Task: estimate the DFT (PBEsol) result for tetragonal CdHf (space group P4/nmm).
Answer: resistivity at 300 K 20.8 μΩ cm

Task: estimate the MACE-MPA-0+D3(BJ) (machine-learned potential) result for trigonal Zn<sub>2</sub>HgMgS<sub>4</sub> (space group P3m1).
Answer: energy of formation -0.84 eV per atom